{"compound": "KInTe2(100) surface", "space_group": "I4/mcm, No. 140", "system": "film thickness 17.1 Å", "method": "PBEsol+D3", "ionization energy [eV]": 5.39}
{"compound": "Hf2PtNiSi2(11-20) surface", "space_group": "R3m, No. 160", "system": "film thickness 4.2 Å", "method": "r²SCAN+rVV10", "ionization energy [eV]": 4.01}
{"compound": "Ga4NPAs2", "space_group": "I-42m", "system": "(100) surface, 5.3 Å film", "method": "DFT (PBEsol)", "ionization energy [eV]": 4.91}
{"compound": "Bi2Sb2SeSTe4", "system": "sheet", "method": "DFT (PBEsol)", "ionization energy [eV]": 5.13}
{"compound": "BaRuPtO6", "space_group": "P312", "system": "(11-20) surface, 10.5 Å film", "method": "optB88-vdW", "ionization energy [eV]": 5.42}
{"compound": "InAl2B2As5(11-20) surface", "space_group": "R3m, No. 160", "system": "film thickness 3.8 Å", "method": "HSE06 hybrid DFT", "ionization energy [eV]": 5.88}
{"compound": "AgAlS2(10-10) surface", "space_group": "R-3m, No. 166", "system": "film thickness 10.1 Å", "method": "r2SCAN meta-GGA", "ionization energy [eV]": 5.55}
{"compound": "CsO3Br(11-20) surface", "space_group": "R3m, No. 160", "system": "film thickness 16.1 Å", "method": "DFT (PBEsol)", "ionization energy [eV]": 6.60}
{"compound": "Ag2HgSiSeTe3(010) surface", "space_group": "Cm, No. 8", "system": "film thickness 13.1 Å", "method": "DFT (PBEsol)", "ionization energy [eV]": 5.39}
{"compound": "YAgS2(001) surface", "space_group": "P-421m, No. 113", "system": "film thickness 8.2 Å", "method": "r²SCAN+SOC", "ionization energy [eV]": 5.70}
{"compound": "SrCaTe4", "space_group": "P4/nbm", "system": "(100) surface, 3.4 Å film", "method": "DFT (PBEsol)", "ionization energy [eV]": 4.73}
{"compound": "Sr2OTe", "space_group": "Cmcm", "system": "(110) surface, 8.1 Å film", "method": "r2SCAN meta-GGA", "ionization energy [eV]": 4.32}
{"compound": "ordered AlP0.8Sb0.2(100) surface", "space_group": "I-4, No. 82", "system": "film thickness 13.3 Å", "method": "r2SCAN meta-GGA", "ionization energy [eV]": 5.08}
{"compound": "KAgC2(110) surface", "space_group": "P4/mmm, No. 123", "system": "film thickness 6.0 Å", "method": "r²SCAN+rVV10", "ionization energy [eV]": 5.25}
{"compound": "K4ZnSb2(10-10) surface", "space_group": "R-3m, No. 166", "system": "film thickness 5.1 Å", "method": "HSE06 hybrid DFT", "ionization energy [eV]": 2.06}
{"compound": "ScOI", "system": "two-dimensional crystal", "method": "DFT-LDA", "ionization energy [eV]": 5.97}
{"compound": "gamma-TeO2(100) surface", "system": "film thickness 10.7 Å", "method": "r2SCAN meta-GGA", "ionization energy [eV]": 6.90}
{"compound": "CdHgOSe(100) surface", "space_group": "Pca21, No. 29", "system": "film thickness 10.0 Å", "method": "DFT-LDA", "ionization energy [eV]": 5.65}
{"compound": "ordered Cs0.2Rb0.8Br(110) surface", "space_group": "I4/mmm, No. 139", "system": "film thickness 10.4 Å", "method": "DFT (PBEsol)", "ionization energy [eV]": 5.73}
{"compound": "GaSF", "space_group": "P3m1, No. 156", "system": "two-dimensional crystal, 2L", "method": "r²SCAN+D3(BJ)", "remark": "doubtful", "ionization energy [eV]": 4.09}
{"compound": "CsMnBr3(10-10) surface", "space_group": "P63/mmc, No. 194", "system": "film thickness 19.6 Å", "method": "HSE06 hybrid DFT", "remark": "not the ground state", "ionization energy [eV]": 5.88}
{"compound": "ordered Hg0.75Zn0.25S", "system": "(010) slab, roughly 8 angstroms thick, using the ordered phase's crystallographic axes", "method": "BEEF-vdW", "ionization energy [eV]": 5.98}
{"compound": "ordered Sr0.75Ca0.25S(110) surface", "space_group": "P4/mmm, No. 123", "system": "film thickness 11.8 Å", "method": "AM05", "ionization energy [eV]": 4.12}
{"compound": "ordered GaTe0.5S0.5", "space_group": "P63mc, No. 186", "system": "two-dimensional crystal, 2L", "method": "rVV10", "remark": "doubtful", "ionization energy [eV]": 4.47}